Q: What does MACE-MPA-0 (machine-learned potential) give for Ag2S [Cmcm] (remark: doubtful: it relaxed to a cell whose proportions differ from the given one's by over 8%)?
A: The lowest ω_opt(Γ) (< 0 if imaginary) is 42.55 cm^-1.

Q: What does DFT (PBEsol) give for Zn2STe [R3m, no. 160]?
A: The lowest ω_opt(Γ) (< 0 if imaginary) is 46.12 cm^-1.

Task: estimate the DFT (PBEsol) result for Sc3AlN4 [P4/mmm, no. 123].
Answer: lowest ω_opt(Γ) (< 0 if imaginary) 79.24 cm^-1

Q: What does DFT (PBEsol) give for TaNbN2 [Imm2, no. 44]?
A: The lowest ω_opt(Γ) (< 0 if imaginary) is 196.4 cm^-1.

Q: What does DFT (PBE) give for SnGeO4 [Cmmm, no. 65]?
A: The lowest ω_opt(Γ) (< 0 if imaginary) is 120.5 cm^-1.

Task: estimate the DFT (PBE) result for LiPbH3 [Pm-3m, no. 221].
Answer: lowest ω_opt(Γ) (< 0 if imaginary) -367.6 cm^-1

Q: What does bond-order (force field) give for Cd2SeTe [P3m1, no. 156] (+0.75% biaxial strain in the (0001) plane)?
A: The lowest ω_opt(Γ) (< 0 if imaginary) is 56.23 cm^-1.

Q: What does PET-OMat-S (machine-learned potential) give for Hf3ZrN2 [Amm2, no. 38]?
A: The lowest ω_opt(Γ) (< 0 if imaginary) is 45.19 cm^-1.

Task: estimate the SevenNet-l3i5 (machine-learned potential) result for Ru11Rh [Pmm2, no. 25].
Answer: lowest ω_opt(Γ) (< 0 if imaginary) 57.97 cm^-1

Task: estimate the PET-MAD-S 1.6 (machine-learned potential) result for Tl2Na2PBr [P4mm, no. 99].
Answer: lowest ω_opt(Γ) (< 0 if imaginary) -61.64 cm^-1

Q: What does r2SCAN meta-GGA give for CuAu-ordered InGaSb2?
A: The lowest ω_opt(Γ) (< 0 if imaginary) is 44.65 cm^-1.

Q: What does PET-OMat-S (machine-learned potential) give for Ti4MoCAs4 [P3m1, no. 156]?
A: The lowest ω_opt(Γ) (< 0 if imaginary) is 61.35 cm^-1.

Task: estimate the CHGNet 0.3.0 (machine-learned potential) result for InCrF4 [P-43m, no. 215].
Answer: lowest ω_opt(Γ) (< 0 if imaginary) -128.0 cm^-1

Task: estimate the EAM (force field) result for Ta3Ni4 [R-3, no. 148].
Answer: lowest ω_opt(Γ) (< 0 if imaginary) 58.41 cm^-1

Q: What does CHGNet 0.3.0+D3(BJ) (machine-learned potential) give for alpha-LiAlO2 (+2.4% uniaxial strain along [1-100], other dimensions held)?
A: The lowest ω_opt(Γ) (< 0 if imaginary) is 227.2 cm^-1.

Q: What does WC give for VZn3 [Pm-3m]?
A: The lowest ω_opt(Γ) (< 0 if imaginary) is 181.4 cm^-1.